First-principles data

formula  space group  system  theory  result
orthorhombic Ba₃Al₂F₁₂  Pnnm  self-trapped hole (STH)  DFT (r2SCAN)  trapping energy 2.08 eV; level energy relative to the VBM (E − E_VBM) 4.84 eV; distortion energy E_dist 2.76 eV
rhombohedral HgGaSbTe(112̄0) surface  R3m  HgGaSbTe termination above HgGaSbTe  r2SCAN+rVV10  out-of-plane displacement of outer gallium atoms (positive away from the slab centre) -0.62 Å; out-of-plane displacement of outer tellurium atoms (positive away from the slab centre) 0.36 Å; out-of-plane displacement of outer mercury atoms (positive away from the slab centre) -0.45 Å; out-of-plane displacement of outer antimony atoms (positive away from the slab centre) 0.18 Å